r2SCAN+rVV10 on rescaled rev-vdW-DF2 geometries gives outward diffusion of O at the Si-terminated tetragonal MoSi2(112) surface (the most weakly bound atom of an adsorbed layer of 9.7 O atoms/nm² (8 per cell), with the others left on the surface, from its most stable site 2.15 to 4.3 Å deep to that up to 2.15 Å deep) (remark: not checked against measurements; the layer reconstructs the surface, and other reconstructions may be lower; a lower minimum on the inner side makes the barrier from there higher; not the effective barrier, as the route passes a lower minimum that would trap the atom) an energy of the saddle point relative to the starting site (without zero-point energy) of 0.45 eV. r2SCAN+rVV10 on rescaled rev-vdW-DF2 geometries gives inward diffusion of N at the Al/Rh-terminated RhAl(110) surface (1.3 N atoms/nm², from its most stable site up to 2.15 Å deep to that 2.15 to 4.3 Å deep) (remark: not checked against measurements; not the effective barrier, as the route passes a lower minimum that would trap the atom) an energy of the saddle point relative to the starting site (without zero-point energy) of 1.33 eV.